Formula; Symmetry; Functional; Result
KSb3O4Br2; Amm2; DFT (r2SCAN); "quadrupole coupling size (O) 5.11 MHz; highest NQR line (O) 1.52 MHz"
C8H10BLiO10; P-1; r²SCAN+rVV10; "quadrupole coupling size (B) 0.488 MHz; highest NQR line (B) 0.250 MHz"
GdBiF6; Amm2; DFT (r2SCAN); "quadrupole coupling size (Bi) 12.7 MHz; highest NQR line (Bi) 2.07 MHz"
ZnCoCm2O6; R-3; r²SCAN+U; "quadrupole coupling size (Co) 142 MHz; highest NQR line (Co) 30.3 MHz; field gradient Vzz (O) 8.87 ×10²¹ V/m²; field gradient's asymmetry (O) 0.28; quadrupole coupling size (O) 5.49 MHz; highest NQR line (O) 1.62 MHz"
CsRbCu2ZrSe4; P2; r²SCAN+rVV10; "quadrupole coupling size (Rb) 6.82 MHz; highest NQR line (Rb) 3.41 MHz; field gradient Vzz (Zr) 4.44 ×10²¹ V/m²; field gradient's asymmetry (Zr) 0.02; quadrupole coupling size (Zr) 18.9 MHz; highest NQR line (Zr) 5.67 MHz"
Sr2GaSnBi; Pmmn; r²SCAN+rVV10; "quadrupole coupling size (Ga) 43.7 MHz; highest NQR line (Ga) 22.3 MHz; field gradient Vzz (Sn) 9.04 ×10²¹ V/m²; field gradient's asymmetry (Sn) 0.24; field gradient Vzz (Bi) 54.9 ×10²¹ V/m²; field gradient's asymmetry (Bi) 0.43"
Zr3PdPt2In2Al; Amm2; DFT (r2SCAN); "quadrupole coupling size (In) 97.0 MHz; highest NQR line (In) 14.8 MHz; field gradient Vzz (Al) 0.47 ×10²¹ V/m²; field gradient's asymmetry (Al) 0.48; quadrupole coupling size (Al) 1.66 MHz; highest NQR line (Al) 0.477 MHz"
KNaPuBr6; P-31c; r²SCAN+U; "quadrupole coupling size (Na) 0.323 MHz; highest NQR line (Na) 0.179 MHz; field gradient Vzz (Br) 13.8 ×10²¹ V/m²; field gradient's asymmetry (Br) 0.40; quadrupole coupling size (Br) 103 MHz; highest NQR line (Br) 52.8 MHz"
Nb2PtGa; Pmmm; DFT (r2SCAN); "quadrupole coupling size (Ga) 30.6 MHz; highest NQR line (Ga) 15.5 MHz"
BaSr2In2Sb4; C2/m; r²SCAN+rVV10; "quadrupole coupling size (Sr) 17.2 MHz; highest NQR line (Sr) 2.86 MHz; field gradient Vzz (In) -4.92 ×10²¹ V/m²; field gradient's asymmetry (In) 0.80; quadrupole coupling size (In) 91.8 MHz; highest NQR line (In) 14.5 MHz"
CsNi2S3; P-3m1; DFT (r2SCAN); "quadrupole coupling size (S) 6.87 MHz; highest NQR line (S) 3.64 MHz"
Zr5CrSb2; I4/mcm; DFT (r2SCAN); "quadrupole coupling size (Sb) 166 MHz; highest NQR line (Sb) 44.2 MHz"
TiTaGeC; P-6m2; DFT (r2SCAN); "quadrupole coupling size (Ta) 369 MHz; highest NQR line (Ta) 79.1 MHz; field gradient Vzz (C) 0.14 ×10²¹ V/m²; field gradient's asymmetry (C) 0.00"
Lu2Cu2O2SeS; P4mm; DFT (r2SCAN); "quadrupole coupling size (O) 0.665 MHz; highest NQR line (O) 0.197 MHz; field gradient Vzz (Se) 6.60 ×10²¹ V/m²; field gradient's asymmetry (Se) 0.00; field gradient Vzz (S) -1.37 ×10²¹ V/m²; field gradient's asymmetry (S) 0.00"
Ir2InGa2; I4/mmm; DFT (r2SCAN); "quadrupole coupling size (Ga) 11.4 MHz; highest NQR line (Ga) 5.72 MHz"
Cs3HgI3; R-3; r²SCAN+rVV10; "quadrupole coupling size (I) 14.4 MHz; highest NQR line (I) 4.26 MHz"
CaScPt2Al; I-4m2; DFT (r2SCAN); "quadrupole coupling size (Sc) 14.0 MHz; highest NQR line (Sc) 3.00 MHz; field gradient Vzz (Al) 0.82 ×10²¹ V/m²; field gradient's asymmetry (Al) 0.00; quadrupole coupling size (Al) 2.90 MHz; highest NQR line (Al) 0.871 MHz"
La2ScSn2; P4/mbm; DFT (r2SCAN); "quadrupole coupling size (Sc) 17.0 MHz; highest NQR line (Sc) 3.64 MHz; field gradient Vzz (Sn) 15.4 ×10²¹ V/m²; field gradient's asymmetry (Sn) 0.28"
SrCuBiSb; P4/nmm; r²SCAN+rVV10; "quadrupole coupling size (Cu) 2.15 MHz; highest NQR line (Cu) 1.08 MHz; field gradient Vzz (Bi) -83.7 ×10²¹ V/m²; field gradient's asymmetry (Bi) 0.00; quadrupole coupling size (Bi) 854 MHz; highest NQR line (Bi) 142 MHz"
Co3Ga2Ge2; Immm; DFT (r2SCAN); "quadrupole coupling size (Ge) 43.0 MHz; highest NQR line (Ge) 6.68 MHz"
Zr4AlGe; P4/mcc; DFT (r2SCAN); "quadrupole coupling size (Al) 4.75 MHz; highest NQR line (Al) 1.42 MHz; field gradient Vzz (Ge) 13.6 ×10²¹ V/m²; field gradient's asymmetry (Ge) 0.00; quadrupole coupling size (Ge) 64.5 MHz; highest NQR line (Ge) 10.7 MHz"
Mg14TiVO16; P4/mmm; r²SCAN+U; "quadrupole coupling size (V) 0.759 MHz; highest NQR line (V) 0.163 MHz"
CsNa2VO4; I-42m; DFT (r2SCAN); "quadrupole coupling size (Na) 4.01 MHz; highest NQR line (Na) 2.01 MHz; field gradient Vzz (V) -1.69 ×10²¹ V/m²; field gradient's asymmetry (V) 0.00; quadrupole coupling size (V) 2.12 MHz; highest NQR line (V) 0.455 MHz"
HS2IO8; P2_1/c; r²SCAN+rVV10; "quadrupole coupling size (I) 3552 MHz; highest NQR line (I) 1063 MHz"